We ran DFT-r2SCAN on beta-TiFeH in Pmma and found that its atomic volume is 10 Å³ per atom. When Ba₂MgCu₃As₄ in P4̄m2 is calculated with DFT-r2SCAN, the partial DOS of Ba 5d states at EF per eV and Ba atom is 0.061, the partial DOS of Cu 3d states at EF per eV and Cu atom is 0.11, the partial DOS of As 4s states at EF per eV and As atom is 0.019 and the partial DOS of As 4p states at EF per eV and As atom is 0.23.